DFT-r2SCAN gives Ga6PAs4Sb (space group P3m1) (remark: doubtful: the gap is so narrow that the bands may be crossed or inverted) a calculated Eg (direct) of 0.026 eV.
SCAN predicts that AgZnGaAl2 (space group I4mm) (on the lattice of MgZnGaAl2) has a DOS within ~0.2 eV of EF of 0.286 states/eV per atom.
DFT-r2SCAN predicts that Al6As5Sb (space group No. 25) has a mass per unit volume of 3.813 g/cm³, an avg. NN distance rNN of 2.475 Å, an a-axis lattice constant of 4.075 Å, a lattice constant b of 12.24 Å, a unit-cell parameter c of 5.749 Å and an average Al-site bond length (4 nearest neighbors) of 2.496 Å.
PBEsol+D3 gives wurtzite cadmium monosulfide (space group No. 186) (biaxially strained by +4.5% in the (0001) plane) a strain energy of 26.95 meV per atom and a half-trace of the in-plane stress tensor (compression negative) of 3.834 GPa.
rVV10 gives Sc2SiGeSe6 (space group R3) a calculated band gap Eg of 1.08 eV.
DFT-r2SCAN predicts that LiZn2AlO4 (space group I-42m) has a direction-averaged hole mass mh (harmonic mean) of 1.067 m_e.
DFT-r2SCAN gives mercuric molybdate (space group No. 15) (biaxially strained by -1.2% in the (100) plane) a strain energy of 1.120 meV per atom and a half-trace of the in-plane stress tensor (compression negative) of -1.113 GPa.
TM gives NiCuTe (space group No. 216) (P = 5 GPa) a DOS within ~0.2 eV of EF of 0.465 states/eV per atom and a mean Fermi velocity ⟨vF⟩ of 6.615 10⁵ m/s.